DFT results

G₀W₀@r2SCAN, with spin-orbit coupling where it matters, at 300 K predicts that orthorhombic Bi2Se3 (start: r²SCAN, carriers: electrons) has a DOS mass of electrons m_de from G0W0 quasiparticle bands of 0.82 mₑ.